Relaxed structures from a DFT study of interstitial H near the interface of orthorhombic Hf0.5Zr0.5O2(100) on amorphous Al2O3

They can include metastable forms and reference structures, such as a clean host or a free molecule. Learned potentials proposed many of the starting structures, and made any amorphous part.

A periodic cell (Al54HHf25O181Zr25, charge -1), relaxed in r2SCAN:
286
Lattice="11.3069 0 0 0.0483 11.343 0 0 0 24.4208" pbc="T T T"
O 7.106 3.96 0.023
O 6.186 1.597 0.073
O 1.371 3.407 0.147
O 8.615 6.116 0.146
O 3.612 8.185 0.107
O 7.519 8.692 0.11
O 4.478 10.781 0.091
O 4.686 4.483 0.214
O 10.076 10.079 0.379
O 8.987 2.174 0.5
O 11.121 6.447 0.507
O 1.805 10.985 0.522
Zr 6.418 11.101 0.937
Zr 1.904 1.652 1.129
Zr 8.861 4.247 1.139
Zr 4.134 6.389 1.051
Zr 11.096 8.316 1.229
Hf 1.069 5.065 1.412
Hf 9.872 0.613 1.546
Hf 5.534 3.043 1.451
Hf 7.544 7.209 1.498
Hf 3.247 9.734 1.457
O 3.781 1.821 1.786
O 8.163 10.946 1.958
O 10.649 4.033 2.059
O 1.547 8.592 2.058
O 5.929 6.151 2.213
O 9.437 7.916 2.409
O 0.413 1.13 2.49
O 7.306 3.405 2.545
O 2.792 5.632 2.52
O 5.088 10.207 2.462
O 6.06 1.213 2.69
O 3.865 7.991 2.717
O 1.629 3.39 2.772
O 8.369 5.665 2.783
O 10.57 10.265 2.856
O 0.371 6.401 3.087
O 7.09 8.533 3.092
O 2.644 10.931 3.12
O 9.392 1.756 3.211
O 4.871 3.929 3.209
Zr 4.351 0.634 3.725
Zr 8.799 9.652 3.708
Zr 11.147 2.885 3.783
Zr 2.115 7.425 3.786
Zr 6.589 5.123 3.863
Hf 7.556 1.837 4.071
Hf 3.069 4.077 4.113
Hf 9.88 6.361 4.071
Hf 5.324 8.651 4.084
Hf 0.801 10.893 4.098
O 3.172 2.012 4.617
O 10.004 4.333 4.649
O 0.939 8.854 4.636
O 7.714 11.112 4.615
O 5.429 6.607 4.681
O 0.146 1.273 5.125
O 2.408 5.817 5.123
O 9.213 8.088 5.085
O 4.683 10.386 5.118
O 6.934 3.522 5.176
O 5.802 1.292 5.365
O 1.313 3.542 5.405
O 8.09 5.822 5.367
O 3.548 8.125 5.366
O 10.361 10.365 5.428
O 8.841 2.014 5.817
O 4.345 4.276 5.835
O 11.126 6.556 5.804
O 6.627 8.845 5.774
O 2.082 11.073 5.832
Zr 1.957 1.781 6.422
Zr 8.743 4.078 6.419
Zr 4.217 6.356 6.407
Zr 11.005 8.627 6.403
Zr 6.512 10.893 6.395
Hf 9.981 0.614 6.728
Hf 0.956 5.131 6.732
Hf 7.766 7.418 6.709
Hf 3.252 9.693 6.743
Hf 5.496 2.861 6.752
O 6.079 6.254 7.236
O 3.795 1.695 7.299
O 10.584 3.96 7.29
O 1.528 8.581 7.288
O 8.323 10.815 7.304
O 0.46 1.095 7.73
O 2.729 5.635 7.712
O 7.264 3.398 7.755
O 9.532 7.942 7.768
O 5.047 10.183 7.797
O 6.17 1.123 8.031
O 8.46 5.67 7.982
O 3.869 7.927 7.969
O 10.655 10.195 8.031
O 1.612 3.371 8.06
O 0.371 6.282 8.446
O 7.161 8.519 8.39
O 9.402 1.745 8.477
O 4.904 3.957 8.486
O 2.698 10.79 8.505
Zr 6.634 5.158 9.018
Zr 2.108 7.37 9.016
Zr 4.429 0.564 9.085
Zr 11.098 2.854 9.07
Zr 8.86 9.698 9.083
Hf 0.836 10.806 9.302
Hf 3.108 3.987 9.374
Hf 9.877 6.412 9.375
Hf 5.365 8.564 9.36
Hf 7.61 1.835 9.456
O 5.338 6.499 9.811
O 3.214 1.953 9.943
O 0.923 8.804 9.91
O 10.085 4.393 9.985
O 7.741 11.131 10.028
O 2.438 5.714 10.248
O 0.226 1.183 10.292
O 7.061 3.599 10.328
O 9.294 8.134 10.444
O 8.063 5.92 10.547
O 4.763 10.326 10.544
O 5.775 1.363 10.679
O 1.318 3.466 10.72
O 3.52 8.048 10.659
O 10.304 10.453 10.652
O 6.701 8.769 10.851
O 8.954 2.054 11.13
O 4.365 4.208 11.23
O 11.141 6.634 11.169
O 2.134 10.889 11.193
Zr 1.882 1.531 11.533
Zr 4.117 6.253 11.644
Zr 8.634 4.178 11.663
Zr 11.066 8.787 11.669
Zr 6.629 10.687 11.772
Hf 0.824 5.073 11.856
Hf 7.851 7.429 12.025
Hf 3.435 9.514 12.12
Hf 10.043 0.681 12.231
Hf 5.321 2.66 12.214
O 5.909 6.865 12.37
O 10.493 4.173 12.631
H 7.624 9.236 12.617
O 2.367 5.912 12.742
O 3.403 1.951 12.769
O 1.531 8.534 12.79
O 7.079 3.337 12.932
O 8.554 10.99 12.937
O 0.426 1.695 12.971
O 8.323 5.68 13.102
O 11.205 10.393 13.088
O 5.993 0.826 13.183
O 9.674 8.116 13.173
O 5.281 9.66 13.233
O 3.805 7.685 13.445
O 9.442 2.123 13.917
O 2.924 10.444 13.899
Al 10.983 3.063 13.957
O 1.377 3.899 13.955
Al 2.108 7.167 14.048
Al 5.594 7.729 13.975
O 4.396 3.756 14.15
Al 8.575 9.458 14.062
Al 2.871 2.885 14.184
O 7.454 7.851 14.226
Al 1.243 9.933 14.187
Al 7.914 2.839 14.379
O 0.34 6.415 14.472
Al 6.388 0.341 14.82
O 5.842 6.03 14.799
Al 7.661 5.964 14.759
Al 10.21 7.391 14.792
Al 4.229 9.94 15.039
Al 4.439 5.114 15.221
O 1.602 8.448 15.295
O 7.662 10.457 15.28
O 7.994 4.26 15.421
Al 0.971 5.004 15.424
O 2.751 5.819 15.388
O 10.008 9.084 15.437
O 7.028 1.813 15.456
O 5.213 8.496 15.545
O 2.379 2.088 15.567
O 10.784 3.961 15.589
O 0.795 10.986 15.634
O 9.073 6.519 15.843
O 5.066 11.336 15.817
Al 1.69 0.892 16.512
O 3.231 9.964 16.549
Al 9.32 4.147 16.607
Al 11.015 9.996 16.585
O 4.436 4.871 16.982
Al 6.138 8.165 17.009
Al 2.209 8.657 16.96
Al 8.216 10.312 16.952
Al 7.342 2.016 17.158
O 9.08 2.426 17.198
O 1.165 5.245 17.254
O 6.665 6.473 17.397
O 7.879 8.642 17.373
O 9.816 10.974 17.413
Al 2.925 5.675 17.483
Al 4.351 11.023 17.499
O 0.499 1.419 17.733
Al 8.576 6.901 17.714
O 7.335 0.33 17.758
O 3.082 7.397 17.788
O 0.705 9.186 17.818
O 2.8 0.646 17.878
O 6.439 3.212 17.912
Al 5.963 4.865 17.883
O 5.36 9.442 17.931
Al 10.125 1.307 18.086
O 8.933 5.093 18.051
O 10.337 7.145 18.317
Al 0.23 5.853 18.638
O 5.068 0.316 19.003
Al 1.647 1.094 19.18
O 3.098 5.359 19.314
Al 0.047 8.351 19.323
Al 6.892 0.111 19.468
O 1.218 7.012 19.521
Al 4.987 9.234 19.609
O 10.144 2.083 19.721
O 1.648 2.845 19.75
O 5.87 4.965 19.651
O 7.963 6.851 19.728
O 10.839 4.72 19.791
Al 3.053 7.252 19.769
O 3.212 9.22 19.843
O 4.979 7.494 19.865
Al 9.024 5.136 19.963
O 0.532 11.207 19.995
O 8.697 0.144 20.129
O 9.831 8.929 20.142
Al 3.025 3.889 20.242
O 4.428 2.854 20.31
O 8.11 3.695 20.335
Al 6.298 6.48 20.339
Al 4.455 1.1 20.445
O 6.766 1.643 20.365
Al 0.038 3.166 20.393
Al 6.256 3.395 20.439
O 6.397 10.02 20.355
O 2.771 0.562 20.521
Al 8.562 1.955 20.639
Al 10.231 10.623 20.665
Al 2.051 10.261 20.755
O 0.829 8.953 20.983
Al 8.899 7.72 21.136
O 9.305 6.008 21.562
O 3.038 7.175 21.811
O 2.486 4.294 21.936
O 5.008 0.313 21.971
O 7.738 8.728 22.042
O 0.178 2.729 22.103
O 6.408 6.27 22.075
Al 6.329 10.305 22.103
O 6.186 3.54 22.26
O 8.705 2.063 22.409
O 0.457 6.358 22.437
Al 0.268 8.119 22.411
O 2.781 10.108 22.423
O 10.302 10.579 22.418
Al 2.117 5.904 22.642
O 5.293 8.907 22.56
Al 3.59 8.562 22.803
Al 1.757 2.971 22.899
O 9.862 7.998 22.899
Al 3.643 0.151 23.103
Al 6.586 7.792 23.114
Al 10.049 6.001 23.285
O 2.716 1.604 23.379
Al 7.235 2.504 23.352
Al 10.158 2.459 23.423
Al 6.036 4.992 23.396
Al 8.847 9.592 23.409
O 7.433 10.881 23.39
O 10.026 4.221 23.759
O 0.816 8.935 23.834
Al 0.25 10.68 23.822
O 11.142 1.098 24.231
O 5.91 6.692 24.329
O 2.409 5.839 24.372

A periodic cell (Al54HHf25O181Zr25, charge -1), relaxed in r2SCAN:
286
Lattice="11.3069 0 0 0.0483 11.343 0 0 0 24.4208" pbc="T T T"
O 6.19 1.599 0.093
O 7.106 3.97 0.051
O 3.607 8.184 0.108
O 7.528 8.684 0.1
O 4.473 10.778 0.076
O 1.387 3.408 0.167
O 4.687 4.484 0.222
O 8.624 6.116 0.157
O 10.072 10.08 0.383
O 8.949 2.177 0.476
O 11.13 6.452 0.509
O 1.8 10.993 0.511
Zr 6.407 11.106 0.948
Zr 1.911 1.649 1.148
Zr 4.137 6.393 1.057
Zr 8.858 4.253 1.16
Zr 11.092 8.318 1.234
Hf 1.074 5.068 1.423
Hf 5.533 3.046 1.469
Hf 7.547 7.214 1.502
Hf 3.241 9.745 1.454
Hf 9.859 0.627 1.555
O 3.786 1.834 1.786
O 8.156 10.959 1.951
O 10.652 4.034 2.058
O 1.532 8.617 2.071
O 5.927 6.178 2.229
O 9.442 7.919 2.419
O 5.084 10.212 2.434
O 0.404 1.146 2.493
O 2.791 5.644 2.528
O 7.303 3.414 2.567
O 6.058 1.22 2.719
O 3.848 8.001 2.712
O 1.628 3.404 2.794
O 8.367 5.676 2.797
O 10.553 10.29 2.869
O 0.367 6.415 3.096
O 7.092 8.562 3.057
O 2.637 10.963 3.102
O 9.381 1.78 3.207
O 4.871 3.951 3.216
Zr 8.785 9.666 3.72
Zr 4.358 0.632 3.754
Zr 11.139 2.907 3.794
Zr 2.107 7.44 3.795
Zr 6.588 5.131 3.877
Hf 7.551 1.841 4.11
Hf 3.075 4.096 4.13
Hf 9.876 6.393 4.086
Hf 5.326 8.65 4.053
Hf 0.797 10.914 4.1
O 3.194 2.041 4.627
O 7.743 11.129 4.63
O 10.003 4.369 4.656
O 5.424 6.609 4.691
O 0.949 8.875 4.66
O 4.69 10.363 5.049
O 0.157 1.302 5.123
O 2.403 5.837 5.139
O 9.225 8.12 5.101
O 6.935 3.539 5.204
O 5.823 1.272 5.419
O 1.317 3.57 5.42
O 8.076 5.868 5.39
O 3.548 8.127 5.369
O 10.397 10.394 5.456
O 6.662 8.837 5.698
O 8.88 2.067 5.817
O 11.118 6.579 5.823
O 2.096 11.119 5.813
O 4.355 4.306 5.852
Zr 1.97 1.815 6.426
Zr 8.759 4.112 6.432
Zr 4.215 6.386 6.412
Zr 11.001 8.644 6.429
Zr 6.544 10.82 6.462
Hf 10.012 0.666 6.728
Hf 7.744 7.447 6.747
Hf 3.229 9.712 6.715
Hf 5.499 2.864 6.776
Hf 0.967 5.164 6.751
O 3.779 1.751 7.313
O 10.606 3.992 7.307
O 6.066 6.336 7.281
O 1.535 8.565 7.306
O 8.384 10.959 7.308
O 4.916 10.366 7.636
O 2.743 5.692 7.736
O 0.478 1.13 7.755
O 7.272 3.439 7.791
O 9.457 7.989 7.791
O 8.505 5.657 7.976
O 3.943 8.005 8.01
O 10.659 10.206 8.047
O 6.157 1.163 8.088
O 1.632 3.423 8.075
O 7.043 8.997 8.197
O 9.419 1.818 8.503
O 4.912 3.963 8.495
O 0.373 6.33 8.456
O 2.647 10.805 8.499
Zr 2.17 7.394 9.032
Zr 4.386 0.528 9.054
Zr 11.143 2.869 9.08
Zr 6.646 5.202 9.058
Zr 8.826 9.761 9.076
H 7.052 7.122 9.267
Hf 0.824 10.816 9.317
Hf 7.609 1.887 9.423
Hf 3.135 4.006 9.396
Hf 9.894 6.387 9.369
Hf 5.534 8.292 9.435
O 5.072 6.299 9.823
O 3.192 1.951 9.937
O 0.953 8.808 9.936
O 10.145 4.375 10.039
O 7.762 11.232 10.01
O 0.193 1.176 10.341
O 2.357 5.703 10.284
O 6.987 3.583 10.41
O 9.305 8.113 10.404
O 4.79 10.253 10.477
O 8.148 5.802 10.63
O 5.721 1.321 10.734
O 3.522 8.015 10.696
O 10.31 10.432 10.654
O 1.32 3.438 10.753
O 6.886 8.891 10.96
O 8.91 2.034 11.191
O 11.104 6.621 11.208
O 2.143 10.905 11.2
O 4.29 4.17 11.282
Zr 1.904 1.546 11.554
Zr 8.647 4.12 11.718
Zr 4.051 6.219 11.692
Zr 11.071 8.752 11.655
Zr 6.522 10.848 11.676
Hf 0.785 5.047 11.861
Hf 7.922 7.389 11.966
Hf 3.417 9.521 12.085
Hf 10.025 0.606 12.172
Hf 5.349 2.707 12.22
O 5.909 6.871 12.273
O 10.474 4.12 12.699
O 8.457 10.684 12.717
O 3.441 1.94 12.802
O 2.298 5.911 12.776
O 1.515 8.53 12.804
O 0.397 1.625 12.963
O 7.09 3.382 13.014
O 9.69 8.082 13.148
O 11.127 10.354 13.13
O 6.114 0.889 13.217
O 8.334 5.706 13.156
O 5.222 9.746 13.169
O 3.817 7.665 13.461
O 7.399 8.254 13.822
O 9.426 1.985 13.938
Al 5.635 7.813 13.862
O 2.894 10.43 13.892
Al 10.982 2.965 13.977
O 1.378 3.845 13.969
O 4.409 3.821 14.143
Al 2.094 7.164 14.072
Al 8.683 9.508 14.075
Al 2.91 2.89 14.212
Al 1.221 9.918 14.189
Al 7.918 2.732 14.402
O 0.305 6.374 14.523
Al 6.413 0.321 14.844
Al 7.677 5.745 14.784
O 5.928 6.093 14.77
Al 10.172 7.353 14.763
Al 4.224 9.939 15.004
Al 4.475 5.191 15.202
O 1.58 8.436 15.305
O 7.79 10.545 15.271
Al 0.964 4.954 15.425
O 2.757 5.828 15.389
O 10.03 9.053 15.423
O 6.988 1.806 15.516
O 8.075 4.143 15.465
O 5.289 8.524 15.485
O 2.412 2.077 15.59
O 10.8 3.863 15.622
O 0.786 10.979 15.639
O 8.914 6.609 15.768
O 5.076 11.311 15.807
Al 1.672 0.891 16.518
O 3.248 9.932 16.525
Al 11.028 9.962 16.587
Al 9.369 3.985 16.686
O 4.456 4.892 16.956
Al 6.124 8.147 16.996
Al 2.217 8.642 16.959
Al 8.228 10.296 16.963
Al 7.32 1.978 17.209
O 1.171 5.216 17.246
O 9.071 2.321 17.295
O 7.858 8.629 17.349
O 6.65 6.453 17.423
Al 2.927 5.663 17.47
O 9.829 10.902 17.45
Al 4.348 10.995 17.492
O 0.478 1.397 17.75
Al 8.559 6.884 17.687
O 7.308 0.281 17.759
O 3.095 7.383 17.781
O 0.726 9.176 17.823
O 2.787 0.61 17.875
O 6.439 3.209 17.931
Al 5.944 4.853 17.916
O 5.344 9.414 17.927
O 8.981 5.077 18.015
Al 10.121 1.201 18.204
O 10.336 7.15 18.265
Al 0.221 5.85 18.609
O 5.064 0.3 19.001
Al 1.643 1.088 19.179
O 3.112 5.347 19.302
Al 0.045 8.339 19.311
Al 6.895 0.098 19.471
O 1.216 7 19.5
Al 4.995 9.22 19.613
O 1.668 2.845 19.748
O 5.859 4.947 19.681
O 7.98 6.817 19.722
O 10.186 2.102 19.773
O 10.849 4.732 19.789
Al 3.058 7.24 19.765
O 3.217 9.206 19.838
O 4.989 7.482 19.871
O 8.756 0.162 20.041
Al 9.037 5.135 19.967
O 0.524 11.193 19.981
O 9.828 8.907 20.136
Al 3.045 3.884 20.246
O 4.442 2.837 20.325
O 8.117 3.695 20.32
Al 6.307 6.467 20.347
Al 4.441 1.082 20.441
O 6.798 1.627 20.362
Al 0.073 3.193 20.415
O 6.41 10.011 20.356
O 2.759 0.551 20.517
Al 6.269 3.378 20.47
Al 8.587 1.966 20.64
Al 2.052 10.245 20.748
Al 10.242 10.597 20.665
O 0.821 8.944 20.975
Al 8.906 7.704 21.149
O 9.312 5.994 21.571
O 3.037 7.175 21.805
O 2.507 4.299 21.938
O 5 0.3 21.96
O 7.738 8.714 22.036
O 0.206 2.756 22.123
O 6.418 6.258 22.082
Al 6.319 10.301 22.108
O 6.226 3.518 22.285
O 8.731 2.06 22.403
O 0.463 6.354 22.438
Al 0.272 8.114 22.414
O 2.78 10.1 22.414
O 10.292 10.577 22.415
Al 2.124 5.906 22.647
O 5.294 8.895 22.555
Al 3.59 8.558 22.804
Al 1.782 2.985 22.92
O 9.865 7.993 22.894
Al 3.635 0.148 23.098
Al 6.59 7.783 23.115
Al 10.056 5.997 23.299
O 2.724 1.606 23.379
Al 7.292 2.494 23.408
Al 10.173 2.467 23.423
Al 6.043 4.979 23.408
Al 8.842 9.59 23.413
O 7.43 10.878 23.382
O 10.029 4.221 23.773
O 0.812 8.941 23.833
Al 0.24 10.685 23.828
O 11.128 1.104 24.238
O 5.913 6.688 24.333
O 2.412 5.839 24.375

A periodic cell (Al54HHf25O181Zr25, charge -1), relaxed in r2SCAN:
286
Lattice="11.3069 0 0 0.0483 11.343 0 0 0 24.4208" pbc="T T T"
O 7.114 3.96 0.005
O 6.192 1.598 0.064
O 1.394 3.41 0.15
O 3.621 8.186 0.102
O 7.519 8.694 0.107
O 4.488 10.779 0.081
O 4.693 4.48 0.202
O 8.623 6.118 0.157
O 10.078 10.084 0.372
O 8.997 2.175 0.5
O 11.13 6.457 0.507
O 1.814 10.987 0.518
Zr 6.423 11.102 0.933
Zr 4.142 6.388 1.042
Zr 1.908 1.652 1.128
Zr 8.86 4.246 1.14
Zr 11.099 8.327 1.228
Hf 5.537 3.042 1.442
Hf 1.074 5.069 1.407
Hf 9.874 0.617 1.545
Hf 7.548 7.214 1.5
Hf 3.254 9.735 1.453
O 3.786 1.819 1.78
O 1.556 8.588 2.049
O 8.168 10.944 1.955
O 10.651 4.042 2.06
O 5.93 6.158 2.212
O 9.441 7.918 2.409
O 0.415 1.135 2.491
O 7.305 3.407 2.539
O 2.796 5.638 2.512
O 5.094 10.209 2.453
O 6.063 1.215 2.684
O 3.872 7.997 2.724
O 1.632 3.393 2.765
O 8.367 5.667 2.79
O 10.581 10.265 2.846
O 0.375 6.403 3.092
O 7.096 8.533 3.105
O 2.644 10.931 3.12
O 9.389 1.756 3.213
O 4.872 3.932 3.2
Zr 4.354 0.634 3.72
Zr 8.803 9.664 3.713
Zr 11.147 2.893 3.779
Zr 2.12 7.429 3.782
Zr 6.59 5.118 3.862
Hf 7.552 1.837 4.075
Hf 3.07 4.078 4.104
Hf 9.881 6.363 4.068
Hf 5.332 8.652 4.091
Hf 0.799 10.903 4.095
O 3.167 2.011 4.609
O 9.993 4.335 4.647
O 0.942 8.861 4.626
O 7.7 11.111 4.614
O 5.434 6.601 4.687
O 0.139 1.279 5.127
O 2.414 5.82 5.114
O 9.212 8.091 5.086
O 4.679 10.385 5.103
O 6.928 3.523 5.177
O 5.794 1.296 5.367
O 1.307 3.551 5.384
O 8.086 5.83 5.386
O 3.557 8.126 5.377
O 10.352 10.373 5.409
O 8.83 2.017 5.821
O 4.34 4.27 5.835
O 11.121 6.558 5.804
O 6.622 8.839 5.811
O 2.071 11.075 5.854
Zr 1.961 1.796 6.417
Zr 8.739 4.077 6.427
Zr 4.222 6.343 6.399
Zr 11.007 8.628 6.387
Zr 6.484 10.906 6.416
Hf 9.976 0.623 6.719
Hf 0.952 5.13 6.72
Hf 7.776 7.415 6.72
Hf 3.238 9.691 6.739
Hf 5.475 2.84 6.778
O 3.771 1.677 7.302
O 10.579 3.958 7.284
O 6.073 6.294 7.271
O 1.533 8.553 7.259
O 8.31 10.822 7.298
O 0.464 1.095 7.74
O 2.726 5.647 7.706
O 7.259 3.393 7.76
O 9.541 7.933 7.773
O 5.017 10.172 7.758
O 1.621 3.389 8.021
O 8.449 5.667 8.006
O 3.876 7.926 7.98
O 10.632 10.194 7.983
O 6.138 1.128 8.061
O 9.41 1.733 8.493
O 4.9 3.99 8.478
O 0.38 6.228 8.46
O 7.191 8.514 8.473
O 2.665 10.726 8.614
Zr 6.625 5.15 9.039
Zr 2.111 7.362 9.025
Zr 11.154 2.856 9.078
Zr 8.877 9.71 9.075
Zr 4.333 0.529 9.192
Hf 5.361 8.515 9.282
Hf 0.751 10.811 9.291
Hf 7.599 1.81 9.41
Hf 3.09 4.032 9.362
Hf 9.901 6.396 9.378
O 0.821 8.716 9.805
O 3.179 2.032 9.903
O 5.375 6.525 9.852
O 10.082 4.357 9.999
O 7.685 11.108 9.976
O 0.222 1.214 10.314
O 7.04 3.565 10.334
O 2.484 5.753 10.259
O 4.912 10.195 10.414
O 9.314 8.129 10.455
O 8.086 5.872 10.577
O 10.279 10.445 10.607
O 1.33 3.491 10.685
O 3.526 8.093 10.703
O 5.785 1.356 10.765
O 6.786 8.785 11.071
O 8.898 1.99 11.163
O 4.414 4.27 11.206
O 11.102 6.592 11.203
O 1.554 10.645 11.291
Zr 2.04 1.369 11.524
Zr 8.636 4.105 11.641
H 6.128 8.235 11.615
Zr 4.083 6.269 11.716
Zr 11.2 8.796 11.663
Zr 6.544 10.897 11.749
Hf 0.768 4.994 11.886
Hf 3.361 9.841 11.904
Hf 10.097 0.626 12.144
Hf 8.106 7.36 12.052
Hf 5.311 2.768 12.25
O 5.962 6.944 12.338
O 10.437 4.045 12.657
O 2.267 5.972 12.705
O 8.453 10.711 12.655
O 3.429 2.106 12.821
O 1.574 8.511 12.863
O 0.455 1.571 12.953
O 7.115 3.369 12.988
O 8.403 5.681 13.139
O 5.143 9.663 13.148
O 9.799 8.077 13.167
O 11.016 10.315 13.239
O 6.092 0.883 13.256
O 7.502 8.342 13.796
O 2.891 10.492 13.842
O 9.456 1.925 13.907
Al 11.012 2.914 13.939
O 1.326 3.908 13.879
O 3.991 7.107 13.864
O 4.396 4.046 14.043
Al 5.757 7.783 13.957
Al 8.828 9.593 14.042
Al 2.072 7.102 14.116
Al 2.91 3.082 14.197
Al 1.239 9.923 14.194
Al 7.972 2.725 14.373
O 0.289 6.352 14.536
Al 7.804 5.715 14.802
O 6.128 6.14 14.84
Al 10.239 7.407 14.82
Al 6.465 0.346 14.881
Al 4.263 9.966 14.933
Al 4.443 5.521 15.026
O 7.886 10.607 15.247
O 1.572 8.434 15.315
O 8.176 4.119 15.445
O 2.607 5.733 15.441
O 7.018 1.847 15.511
Al 0.921 4.923 15.452
O 5.4 8.608 15.494
O 10.069 9.087 15.478
O 2.384 2.262 15.584
O 10.827 3.779 15.609
O 0.842 11.023 15.641
O 8.985 6.621 15.787
O 5.096 11.334 15.787
Al 1.692 1.002 16.474
O 3.294 9.91 16.469
Al 11.088 10.015 16.61
Al 9.424 3.968 16.702
O 4.492 5.07 16.825
Al 8.292 10.321 16.943
Al 6.188 8.179 17.008
Al 2.238 8.659 16.953
Al 7.324 2.01 17.211
O 9.077 2.33 17.324
O 1.107 5.177 17.289
Al 2.895 5.643 17.4
O 7.91 8.667 17.36
O 6.708 6.499 17.465
O 9.875 10.935 17.472
Al 4.363 10.989 17.456
O 7.331 0.295 17.736
O 0.5 1.448 17.736
Al 8.593 6.9 17.7
O 2.802 0.627 17.812
Al 5.919 4.907 17.845
O 3.061 7.369 17.763
O 0.764 9.203 17.841
O 6.42 3.251 17.897
O 5.356 9.417 17.929
O 9.043 5.083 18.016
Al 10.152 1.226 18.207
O 10.354 7.173 18.286
Al 0.209 5.849 18.641
O 5.074 0.308 18.968
Al 1.667 1.089 19.148
O 3.116 5.328 19.25
Al 0.066 8.35 19.317
Al 6.9 0.093 19.444
O 1.219 6.996 19.527
O 5.853 4.964 19.632
Al 4.991 9.219 19.605
O 8.002 6.82 19.731
Al 3.062 7.223 19.719
O 10.187 2.096 19.786
O 1.671 2.834 19.751
O 10.852 4.734 19.837
O 3.215 9.204 19.817
O 4.985 7.482 19.86
Al 9.043 5.136 19.98
O 0.533 11.206 19.962
O 8.742 0.158 20.061
O 9.843 8.915 20.147
Al 3.045 3.886 20.219
O 6.79 1.634 20.329
O 4.441 2.839 20.288
O 8.112 3.697 20.303
Al 6.312 6.469 20.317
O 6.405 10.016 20.346
Al 4.465 1.085 20.417
Al 0.08 3.184 20.422
Al 6.26 3.393 20.402
O 2.784 0.542 20.478
Al 8.579 1.966 20.633
Al 2.065 10.25 20.733
Al 10.25 10.608 20.659
O 0.833 8.962 20.98
Al 8.914 7.708 21.148
O 9.305 5.997 21.589
O 3.046 7.173 21.801
O 2.507 4.3 21.918
O 5.016 0.313 21.952
O 7.745 8.724 22.037
O 0.206 2.743 22.127
O 6.416 6.268 22.059
Al 6.332 10.303 22.095
O 6.194 3.535 22.234
O 8.713 2.071 22.404
O 0.465 6.36 22.439
Al 0.279 8.12 22.408
O 2.795 10.109 22.404
O 10.303 10.59 22.411
Al 2.128 5.908 22.631
O 5.299 8.905 22.55
Al 3.595 8.558 22.792
Al 1.79 2.983 22.903
O 9.872 8.003 22.899
Al 3.655 0.15 23.093
Al 6.59 7.787 23.103
Al 7.235 2.505 23.336
Al 10.061 6.002 23.298
O 2.733 1.604 23.371
Al 10.17 2.464 23.424
Al 6.042 4.988 23.377
Al 8.85 9.594 23.404
O 7.438 10.881 23.378
O 10.039 4.223 23.77
O 0.823 8.944 23.829
Al 0.254 10.685 23.816
O 11.151 1.101 24.234
O 5.917 6.685 24.317
O 2.417 5.839 24.363
